Formula & Symmetry & Theory & Volume [Å³ per atom] \\
\hline
Y-Sc-Zn compound YScZn2 & P4/mmm & HSE06 hybrid DFT & 20.9 \\